First-principles data

Within r²SCAN+rVV10, a (0001) slab of BaSn$_{2}$Bi (R-3m) is found to have a specific surface energy of 0.54 J m-2.
The (211) surface of RhPdIn2 (Fm-3m) was studied in r2SCAN meta-GGA, where its specific surface energy equals 1.15 J m-2.
Within r2SCAN meta-GGA, a (0001) slab of Li$_{3}$AcAs$_{2}$ (P-3m1) is found to have a specific surface energy of 0.57 J m-2.
Within r2SCAN meta-GGA, a (0001) slab of RbLaO$_{2}$ (R-3m) is found to have a specific surface energy of 0.53 J m-2.
A (001) slab of CsZr$_{14}$S$_{12}$ (Cmmm) was studied in r2SCAN meta-GGA, where its specific surface energy equals 0.25 J m-2.
Within r²SCAN+U, the (110) surface of NiNb2O6 (P42/mnm) is found to have a specific surface energy of 1.04 J m-2.
Within r²SCAN+rVV10, a (321) slab of PtP$_{4}$F$_{12}$ (I-43m) is found to have a specific surface energy of 0.12 J m-2.
Within r2SCAN meta-GGA, a (10-11) slab of CaHf$_{31}$C$_{16}$N$_{16}$ (R3m) is found to have a specific surface energy of 1.65 J m-2.
A (20-21) slab of Ta$_{3}$C (P6$_{3}$/mmc) was studied in r2SCAN meta-GGA, where its specific surface energy equals 2.60 J m-2.
A (001) slab of BaSrCaH$_{4}$Cl$_{2}$ (P4/nmm) was studied in r2SCAN meta-GGA, where its specific surface energy equals 0.19 J m-2.
A (02-21) slab of NaBiHf$_{2}$O$_{6}$ (R3) was studied in r2SCAN meta-GGA, where its specific surface energy equals 1.17 J m-2.
Within r2SCAN meta-GGA, a (11-22) slab of Pt$_{5}$Al$_{6}$O$_{12}$ (P-62m) is found to have a specific surface energy of 1.69 J m-2.
Within DFT (PBEsol), a (601) slab of ZrPt$_{5}$Al (C2/m) is found to have a specific surface energy of 2.25 J m-2.
Within r2SCAN meta-GGA, a (111) slab of MgCuGa$_{2}$ (Pnma) (remark: perhaps lowered by a distortion) is found to have a specific surface energy of 0.83 J m-2.
A (0001) slab of ZnAlGe$_{2}$Te$_{5}$ (P3m1) was studied in r²SCAN+rVV10, where its specific surface energy equals 0.17 J m-2.
A (111) slab of ScHfSi$_{2}$ (Amm2) was studied in r2SCAN meta-GGA, where its specific surface energy equals 1.49 J m-2.
Within r2SCAN meta-GGA, the (211) surface of KBa4Sr3Ir4Ta4O24 (P-43m) is found to have a specific surface energy of 1.55 J m-2.
Within r²SCAN+rVV10, the (211) surface of VTc2Ge (Fm-3m) is found to have a specific surface energy of 3.02 J m-2.
The (310) surface of La4PdGa12 (Im-3m) was studied in r2SCAN meta-GGA, where its specific surface energy equals 1.00 J m-2.
Within r2SCAN meta-GGA, a (011) slab of Zr$_{15}$GeO$_{32}$ (P1) is found to have a specific surface energy of 1.17 J m-2.
A (12-32) slab of CuGe$_{6}$Te$_{7}$ (R3) was studied in r²SCAN+rVV10, where its specific surface energy equals 0.39 J m-2.
A (103) slab of MgInGaTe$_{4}$ (I-4) was studied in r²SCAN+rVV10, where its specific surface energy equals 0.53 J m-2.
A (101) slab of Lu$_{6}$Mg$_{5}$Ge$_{5}$O$_{24}$ (I-42d) was studied in r2SCAN meta-GGA (remark: may be polar), where its specific surface energy equals 1.67 J m-2.
Within r²SCAN+rVV10, a (01-15) slab of silver bismuth sulfide (AgBiS$_{2}$) (R-3m) is found to have a specific surface energy of 0.53 J m-2.
A (110) slab of Hg$_{2}$SnS$_{4}$ (I-4) was studied in r²SCAN+rVV10 (remark: perhaps lowered by a distortion), where its specific surface energy equals 0.47 J m-2.
Within r2SCAN meta-GGA, the (20-1) surface of Sc2GeO5 (C2/c) is found to have a specific surface energy of 1.12 J m-2.
A (0001) slab of Rh$_{5}$Ge$_{3}$ (R-3m) was studied in r2SCAN meta-GGA, where its specific surface energy equals 1.63 J m-2.
A (10-11) slab of ScWCN (P6$_{3}$mc) was studied in r2SCAN meta-GGA, where its specific surface energy equals 2.72 J m-2.
A (10-1) slab of boron carbide (B$_{4}$C) (Cm) was studied in r2SCAN meta-GGA (remark: may be polar), where its specific surface energy equals 3.49 J m-2.
The (210) surface of Ti16Ru15Sb (Fm-3m) was studied in r2SCAN meta-GGA, where its specific surface energy equals 2.69 J m-2.
A (111) slab of HfPdGe (F-43m) was studied in r2SCAN meta-GGA, where its specific surface energy equals 1.89 J m-2.
A (010) slab of ZrPtAu$_{2}$ (Pmmn) was studied in r2SCAN meta-GGA, where its specific surface energy equals 1.41 J m-2.